Calculated properties

optB88-vdW//rev-vdW-DF2 gives the reaction CH2CHCHCH2O* → CH2CHCCH2O* + H* on Ru(10-15) (remark: not checked against measurements) a reaction energy with each species adsorbed separately of 0.09 eV. ωB97M-V//r2SCAN+rVV10 gives the reaction [C6H4N3]* + MoO2Cl2 → Cl* + [C6H4N3]MoO2Cl at a full inhibitor layer of benzotriazole (bound by benzotriazole + OH* → C6H4N3* + H2O; 2.1 per nm²), less one molecule per cell, on non-crystalline SiO2 with 4.1 surface OH groups per square nanometer (1.45 nm² cell) (remark: not checked against measurements; one patch of a glass that a learned potential made; the reference layer relaxed to a lower form; the slab has a lower form) a ΔE_rxn (separated reactants → adsorbed products) of -0.29 eV. r2SCAN+rVV10//rev-vdW-DF2 gives scission of surface-bound CHC into surface-bound CH and a carbon adatom on Mo(321) (remark: not checked against measurements) a reaction energy with each species adsorbed separately of 0.28 eV. optB88-vdW//rev-vdW-DF2 gives the reaction cyclo[CCCHCHCH]* → CCHCHCHC* on Si/Ti-terminated C54-TiSi2(131) (axes a < b < c) (remark: not checked against measurements) a reaction energy with each species adsorbed separately of 0.42 eV. optB88-vdW//rev-vdW-DF2 predicts that the surface reaction RhCl(PF3)_ads → RhCl_ads + PF3_ads on Rh(111) with an O precoverage of 6.0 × 10¹⁴ atoms/cm² (1.01 nm² cell) (remark: this method puts whole depositions too far uphill) has a reaction energy with each species adsorbed separately of -0.45 eV. RPBE//rev-vdW-DF2 gives the reaction SiHCl3* → SiHCl2* + Cl* on Si-terminated tetragonal MoSi2(112) (remark: not checked against measurements) a reaction energy with each species adsorbed separately of -1.25 eV. optB88-vdW//rev-vdW-DF2 gives Ir(211): BHOC(CH3)(CHC(CH3)(O))* -> BOC(CH3)(CHC(CH3)(O))* + H* (remark: not checked against measurements) a reaction energy with each species adsorbed separately of -0.81 eV. r2SCAN+rVV10 gives the reaction Hf(MeCp)2Me(OMe) → C14H19HfO* + H* (by C-H scission; Hf(MeCp)2Me(OMe) = methoxo(methyl)bis(methylcyclopentadienyl)hafnium) at a full inhibitor layer of pyridine (bound by pyridine → C5H4N* + ½ H2; 4.7 per nm²) on bare tungsten(110) (1.48 nm² cell) (remark: not checked against measurements; a product has no bond to the surface, and might desorb; the inhibitors move aside, over an unknown barrier) a ΔE_rxn (separated reactants → adsorbed products) of 0.31 eV. rev-vdW-DF2//r2SCAN+rVV10 predicts that the ligand transfer F* + TiCl4 → Cl* + TiFCl3, which hands Cl to a top Hf atom (originally bonded to 5 F and 3 O; already with 1 Cl in place of as many F) on fluorinated monoclinic HfO2(-111), with 18.3 F per nm² (1.31 nm² cell) (remark: not checked against measurements; the ligand ends on another atom; the starting surface has a lower form; the surface is metastable, as it has a lower form) has a reaction energy at infinite separation of both reactants and products of 0.11 eV and a product desorption energy of 0.01 eV. RPBE//r2SCAN+rVV10 gives the reaction Si3H8(g) → Si3H7* + H* (dissociative adsorption) at neighbouring atoms of two dimers in one row (bare Si and bare Si) on bare Si(001)-2×1 surface (2.36 nm² cell) (remark: not checked against measurements; other bonds change too) a product energy referenced to the separated reactants of -2.49 eV. optB88-vdW//r2SCAN+rVV10 gives the reaction Ru(tmm)(CO)3 → Ru(tmm)(CO)2* + CO* (Ru(tmm)(CO)3 = tricarbonyl(trimethylenemethane)ruthenium) at a full inhibitor layer of 2,2,6,6-tetramethyl-3,5-heptanedione (enol) (bound by Hthd → C11H19O2* + ½ H2; 1.3 per nm²), less one molecule per cell, on bare copper(111) (1.48 nm² cell) (remark: not checked against measurements; the inhibitors move aside, over an unknown barrier) a ΔE_rxn (separated reactants → adsorbed products) of -1.30 eV. r2SCAN+rVV10 gives the reaction N-H* + HfCp(NMe2)3 → N-Hf(C5H5)(NMe2)2* + HNMe2 (HfCp(NMe2)3 = (cyclopentadienyl)tris(dimethylamido)hafnium) at a full inhibitor layer of 1,2,4-triazole (bound by triazole + NH2* → C2H2N3* + NH3; 3.4 per nm²) on amorphous Si3N4, surface groups: 4.3 NH2/nm² + 4.3 NH/nm² (1.16 nm² cell) (remark: not checked against measurements; its edge-sharing tetrahedra may be unusually reactive; one patch of a glass that a learned potential made; the separated products may be too high; the slab has a lower form) a reaction energy including product desorption, relative to the separated reactants of -0.24 eV. rev-vdW-DF2//r2SCAN+rVV10 gives the reaction [C5H7O2]* + Mo(cht)(CO)3 → [C5H7O2]Mo(cht)(CO)2* + CO (Mo(cht)(CO)3 = tricarbonyl(cycloheptatriene)molybdenum) at a full inhibitor layer of acetylacetone (enol) (bound by Hacac + OH* → C5H7O2* + H2O; 3.6 per nm²), less one molecule per cell, on non-crystalline Al2O3 with 7.2 surface OH groups per square nanometer (1.11 nm² cell) (remark: not checked against measurements; one patch of a glass that a learned potential made; the slab has a lower form) a ΔE_rxn (separated reactants → adsorbed products) of 0.59 eV and a reaction energy including product desorption, relative to the separated reactants of 0.85 eV. optB88-vdW//rev-vdW-DF2 gives splitting of CH3NCH* into co-products CH3N* and CH* on the (0001) face of cobalt (remark: not checked against measurements) a reaction energy with each species adsorbed separately of -0.42 eV. optB88-vdW//rev-vdW-DF2 gives the reaction MoH2Cp2* → MoHCp2* + H* on Si-terminated Mo3Si(110) (remark: this method puts whole depositions too far uphill) a reaction energy with each species adsorbed separately of -0.03 eV. rev-vdW-DF2//r2SCAN+rVV10 gives the reaction HexSH → C6H13S* + H* (by S-H scission, with the H going to the surface's N; HexSH = hexanethiol) on pristine (100) surface of TiN (1.16 nm² cell) (remark: not checked against measurements) a ΔE_rxn (separated reactants → adsorbed products) of -1.12 eV.